First-principles data

With DFT-PBE, we obtain for TiW<sub>2</sub> (P-3m1) an E<sub>form</sub> of -0.1 eV/atom.

Calculations on zinc-blende InP (ε_[111] = -1.2%, uniaxial) with PBE+D3(BJ) yield a hole effective mass (harmonic mean over directions) of 0.125 mₑ. Experimentally, unstrained InP (F-43m) has a hole mass of 0.4 m_e (298 K).

With DFT-PBEsol, we obtain for GeS (P-6m2) a DOS within ~0.2 eV of E<sub>F</sub> of 0.304 states/eV per atom, a mean carrier speed at the Fermi energy of 7.388 10⁵ m/s, a polarization-averaged intraband plasma energy of 5.207 eV, a ħω_p,ab of 4.876 eV, an intraband plasma frequency ω<sub>p</sub> (E ∥ c) of 5.813 eV and an orientationally averaged ρλ figure of merit of 16.20 10⁻¹⁶ Ω m².

With DFT-PBEsol, we obtain for TlBiSe<sub>2</sub> (R-3m) (remark: without LO-TO splitting) a highest Γ-point phonon frequency of 144 1/cm.

With PET-OMat-S (machine-learned potential), we obtain for AgCuSn (F-43m) an incompressibility of 78 GPa.

Calculations on WRe (Pm-3m) with PW91 yield a calculated bandgap of 0.0 eV.

Calculations on rock-salt MgO with GW (G₀W₀@PBE) yield a calculated minimum direct band gap of 7.213 eV. In the lab, MgO (Fm-3m) shows a band gap of 7.7 eV (approximate).

With HSE06@PBE, we obtain for α-LiAlO2 (R-3m) a calculated bandgap of 8.3 eV.

Calculations on ordered Sn<sub>0.5</sub>Ge<sub>0.5</sub>S<sub>0.5</sub>Se<sub>0.5</sub> (R3m) ((0001) in-plane biaxial strain of -1.5%) with DFT-PBEsol yield a Θ<sub>D</sub> (elastic) of 280.8 K.

With DFT-r2SCAN, we obtain for auricupride (AuCu<sub>3</sub>) a DOS within ~0.2 eV of E<sub>F</sub> of 0.244 states/eV per atom and a mean carrier speed at the Fermi energy of 9.198 10⁵ m/s.

Calculations on hexagonal close-packed Y with DFT-PBEsol yield a length of lattice vector a of 3.593 Å, a length of lattice vector c of 5.592 Å, a theoretical density of 4.722 g/cm³, a ⟨d<sub>NN</sub>⟩ of 3.482 Å, a shortest Y nearest-neighbour distance of 3.482 Å and a maximum first-shell Y–neighbour separation r<sub>max</sub> of 3.593 Å. When Y (P63/mmc) is measured, a = 3.648, c = 5.732 Å (α-Y, Mg type) and the density is 4.472 g/cm³ (hcp, 298 K).

Calculations on α-quartz SiO<sub>2</sub> ((0001) in-plane biaxial strain of +1%) with DFT-PBEsol yield a total energy per atom referenced to zero strain of 0.251 meV atom⁻¹ and a mean in-plane stress (negative in compression) of 0.722 GPa.